At the r²SCAN level, an O atom (bonded to 2 Ga and 1 Zn; 2.81 Å from the defect) at an O vacancy holding two H (charge +2; as one H on metal and a hydroxyl; the missing O was bonded to 1 In and 2 Ga; nearest metals Ga at 1.7 Å, In at 2.2 Å, Ga at 2.5 Å, Zn at 3.0 Å and Ga at 3.5 Å) in amorphous InGaZnO4 with a low mass density of 5.53 g cm⁻³ (remark: not checked against measurements; a learned potential made the glass; without the cell's charged background, about 0.2 eV higher per unit of positive charge; with the core hole its sign may differ) shows an initial-state O 1s core-level binding energy shift relative to the O average in the defect-free film of 0.27 eV and an initial-state O 1s core-level shift (CLS) from the same atom's binding energy in the pristine structure of -0.03 eV.